{"compound": "Fe2Ti2Ba2As4O", "space_group": "Fmmm", "system": "S_As center (next to 4 Ti), 1-in-12 replacement", "method": "N12", "remark": "doubtful: it includes the strain energy of another functional's geometry", "substitution energy [eV]": -0.98}
{"compound": "NiErC2", "space_group": "Amm2", "method": "optB86b-vdW+U", "magnetic moment [μB per atom]": 0.76}
{"compound": "ordered Zr0.5Ti0.5I2", "space_group": "Cm", "system": "2D sheet, 3 monolayers", "method": "rVV10", "remark": "doubtful", "ionization energy [eV]": 4.14}
{"compound": "Cr2MgTe4", "space_group": "Fd-3m", "system": "neutral Vac_Cr center, 28 atoms/cell", "method": "r²SCAN", "net spin moment of the cell [μB]": 18.09, "largest spin moment on one atom [μB]": 3.308}
{"compound": "Ti2ZrHf6 (10-10) surface", "space_group": "P6/mmm", "system": "film thickness 8.4 Å", "method": "HSE06", "calculated band gap [eV]": 0.00}
{"compound": "LuCoO3 perovskite", "space_group": "Pnma", "system": "(100) surface, 10.8 Å film", "method": "PBEsol", "electron affinity [eV]": 4.86}
{"compound": "AuAg3In2", "space_group": "P3m1", "system": "Mg substituting for Ag (site 4 of 6), 1 in 24", "method": "SevenNet-0 (machine-learned potential)", "substitution energy [eV]": -0.46}
{"compound": "NbTi2C", "space_group": "C2/m", "method": "r²SCAN", "lattice constant a [Å]": 5.128, "lattice constant b [Å]": 3.058, "lattice constant c [Å]": 7.512, "density [g/cm³]": 5.829, "mean distance to the nearest neighbour [Å]": 2.286, "β of the conventional cell [°]": 103.9}